{"compound": "hydrogenated amorphous silicon carbide (a-SiC:H, 42 at.% H, Si40C44H60 cell)", "system": "one HF molecule, bottleneck aperture in one simulation box, ringed by 9 Si and 9 C atoms, centered 1.58 Å from the closest atom of the empty glass, 1.51 Å H-to-H closest contact", "method": "transition-state theory on r²SCAN+rVV10", "remark": "not checked against measurements; the glass is a bond-switching model; may hold only below about 10^4 Pa; uncertain by an order of magnitude or more; a real film may be far more permeable", "decimal logarithm of the permeability P (mol m⁻¹ s⁻¹ Pa⁻¹) of that simulation cell in the dilute-gas limit at 25 °C": -27.5}
{"compound": "low-density a-SiO2", "system": "one He atom", "method": "transition-state theory on PBE0-D3(BJ) on r²SCAN+rVV10 geometries", "remark": "not checked against measurements; the glass is a bond-switching model; may be far too high, as there is hardly a barrier; uncertain by an order of magnitude or more; a real film may be far more permeable; in some cells what the saddle joins is unconfirmed, or the top is approximate, as no saddle converged", "dilute-gas permeability at 25 °C (log10 of the value in mol/(m s Pa), median of 5 cells)": -12.2, "dilute-gas permeability at 200 °C (log10 of the value in mol/(m s Pa), median of 5 cells)": -12.3, "dilute-gas permeability at 400 °C (log10 of the value in mol/(m s Pa), median of 5 cells)": -12.3, "dilute-gas permeability at 900 °C (log10 of the value in mol/(m s Pa), median of 5 cells)": -12.2}
{"compound": "Si27C18O45H54 model of porous organosilicate glass (SiCOH) with two methyls for every three silicon atoms", "system": "one triplet O2 molecule, closest guest–host pair O···H at 2.81 Å, in one cell's bottleneck centred 2.79 Å from the nearest atom of the glass without the guest", "method": "transition-state theory on r²SCAN+rVV10", "remark": "not checked against measurements; the glass is a bond-switching model; the search can miss sites where the gas takes an electron or reacts; may be far too high, as there is hardly a barrier; the top is approximate, as no saddle converged; uncertain by an order of magnitude or more; a real film may be far more permeable", "decimal logarithm of the permeability P (mol m⁻¹ s⁻¹ Pa⁻¹) of that simulation cell in the dilute-gas limit at 25 °C": -10.9, "decimal logarithm of the permeability P (mol m⁻¹ s⁻¹ Pa⁻¹) of that simulation cell in the dilute-gas limit at 200 °C": -11.4, "decimal logarithm of the permeability P (mol m⁻¹ s⁻¹ Pa⁻¹) of that simulation cell in the dilute-gas limit at 400 °C": -11.6}
{"compound": "a-Al2O3", "system": "one Ne atom", "method": "transition-state theory on rev-vdW-DF2 on r²SCAN+rVV10 geometries", "remark": "not checked against measurements; a learned potential made the glass; uncertain by an order of magnitude or more; a real film may be far more permeable", "dilute-gas permeability at 25 °C (log10 of the value in mol/(m s Pa), median of 5 cells)": -66.5, "dilute-gas permeability at 200 °C (log10 of the value in mol/(m s Pa), median of 5 cells)": -47.1, "dilute-gas permeability at 400 °C (log10 of the value in mol/(m s Pa), median of 5 cells)": -37.2}
{"compound": "amorphous SiO2 with one OH group to six Si (modelled as Si36O75H6)", "system": "one H2O molecule, at one cell's bottleneck, in a ring of 7 Si and 7 O atoms, centred 2.25 Å from the nearest atom of the undisturbed glass, closest contact H to O 1.62 Å", "method": "transition-state theory on r²SCAN+rVV10", "remark": "not checked against measurements; the glass is a bond-switching model; may hold only below about 10^1 Pa; a lower path may be missing; uncertain by an order of magnitude or more; a real film may be far more permeable", "decimal logarithm of the permeability P (mol m⁻¹ s⁻¹ Pa⁻¹) of that simulation cell in the dilute-gas limit at 25 °C": -23.2}
{"compound": "hydrogenated amorphous carbon (a-C:H) with 36% H (modelled as C96H54)", "system": "one HCl molecule, at one cell's bottleneck, in a ring of 17 C atoms, centred 1.51 Å from the nearest atom of the undisturbed glass, closest contact H to C 1.92 Å", "method": "transition-state theory on r²SCAN+rVV10", "remark": "not checked against measurements; the glass is a bond-switching model; may hold only below about 10^4 Pa; for the intact gas, which may also react with the glass; uncertain by an order of magnitude or more; a real film may be far more permeable", "decimal logarithm of the permeability P (mol m⁻¹ s⁻¹ Pa⁻¹) of that simulation cell in the dilute-gas limit at 25 °C": -58.2}
{"compound": "organosilicate glass (SiCOH) with CH2 as a quarter of its bridges (modelled as Si32C16O48H32)", "system": "one N2 molecule", "method": "transition-state theory on r²SCAN on r²SCAN+rVV10 geometries", "remark": "not checked against measurements; the glass is a bond-switching model; uncertain by an order of magnitude or more; a real film may be far more permeable; in some cells the top is approximate, as no saddle converged", "dilute-gas permeability at 25 °C (log10 of the value in mol/(m s Pa), median of 5 cells)": -28.6, "dilute-gas permeability at 200 °C (log10 of the value in mol/(m s Pa), median of 5 cells)": -23.4, "dilute-gas permeability at 400 °C (log10 of the value in mol/(m s Pa), median of 5 cells)": -20.7}
{"compound": "organosilicate glass (SiCOH) with one methyl group to three Si (modelled as Si30C10O55H30)", "system": "one Ne atom, at one cell's bottleneck, in a ring of 13 Si and 13 O atoms, centred 1.55 Å from the nearest atom of the undisturbed glass, closest contact Ne to H 2.25 Å", "method": "transition-state theory on r²SCAN+rVV10", "remark": "not checked against measurements; the glass is a bond-switching model; uncertain by an order of magnitude or more; a real film may be far more permeable", "decimal logarithm of the permeability P (mol m⁻¹ s⁻¹ Pa⁻¹) of that simulation cell in the dilute-gas limit at 25 °C": -16.5, "decimal logarithm of the permeability P (mol m⁻¹ s⁻¹ Pa⁻¹) of that simulation cell in the dilute-gas limit at 200 °C": -15.4, "decimal logarithm of the permeability P (mol m⁻¹ s⁻¹ Pa⁻¹) of that simulation cell in the dilute-gas limit at 400 °C": -14.8}
{"compound": "a-Si4O5N2", "system": "one N2 molecule, in one cell's bottleneck window, ringed by 7 Si, 3 N and 4 O, centered 2.18 Å from the nearest glass atom before guest insertion, minimum guest–host separation 2.36 Å (N–O)", "method": "transition-state theory on r²SCAN+rVV10", "remark": "not checked against measurements; a learned potential made the glass; uncertain by an order of magnitude or more; a real film may be far more permeable", "decimal logarithm of the permeability P (mol m⁻¹ s⁻¹ Pa⁻¹) of that simulation cell in the dilute-gas limit at 25 °C": -54.6, "decimal logarithm of the permeability P (mol m⁻¹ s⁻¹ Pa⁻¹) of that simulation cell in the dilute-gas limit at 200 °C": -40.2, "decimal logarithm of the permeability P (mol m⁻¹ s⁻¹ Pa⁻¹) of that simulation cell in the dilute-gas limit at 400 °C": -32.8, "decimal logarithm of the permeability P (mol m⁻¹ s⁻¹ Pa⁻¹) of that simulation cell in the dilute-gas limit at 900 °C": -25.3}
{"compound": "a-Si2N2O", "system": "one Ar atom", "method": "transition-state theory on r²SCAN+rVV10", "remark": "not checked against measurements; a learned potential made the glass; uncertain by an order of magnitude or more; a real film may be far more permeable", "dilute-gas permeability at 25 °C (log10 of the value in mol/(m s Pa), median of 5 cells)": -96.7, "dilute-gas permeability at 200 °C (log10 of the value in mol/(m s Pa), median of 5 cells)": -66.3, "dilute-gas permeability at 400 °C (log10 of the value in mol/(m s Pa), median of 5 cells)": -51.0, "dilute-gas permeability at 900 °C (log10 of the value in mol/(m s Pa), median of 5 cells)": -35.4}
{"compound": "Si40O40N18C10H14 model of amorphous SiOCN with 11 at.% hydrogen", "system": "one Ar atom, at the diffusion bottleneck of one supercell, ring containing 9 Si, 2 C, 4 N and 3 O, centred 1.92 Å from the nearest atom of the undistorted network, closest approach Ar···H 2.41 Å", "method": "transition-state theory on r²SCAN+rVV10", "remark": "not checked against measurements; the glass is a bond-switching model; may hold only below about 10^5 Pa; uncertain by an order of magnitude or more; a real film may be far more permeable", "decimal logarithm of the permeability P (mol m⁻¹ s⁻¹ Pa⁻¹) of that simulation cell in the dilute-gas limit at 25 °C": -34.8}
{"compound": "a-Si:H with 10 at.% H (H12Si108 model)", "system": "one CO2 molecule, bottleneck in one amorphous cell, ringed by 16 Si atoms, centred 1.52 Å from the closest atom of the unperturbed matrix, shortest contact d(C–H) = 1.97 Å", "method": "transition-state theory on r²SCAN+rVV10", "remark": "not checked against measurements; a learned potential made the glass; for the intact gas, which may also react with the glass; uncertain by an order of magnitude or more; a real film may be far more permeable", "decimal logarithm of the permeability P (mol m⁻¹ s⁻¹ Pa⁻¹) of that simulation cell in the dilute-gas limit at 25 °C": -40.9, "decimal logarithm of the permeability P (mol m⁻¹ s⁻¹ Pa⁻¹) of that simulation cell in the dilute-gas limit at 200 °C": -31.7, "decimal logarithm of the permeability P (mol m⁻¹ s⁻¹ Pa⁻¹) of that simulation cell in the dilute-gas limit at 400 °C": -26.9}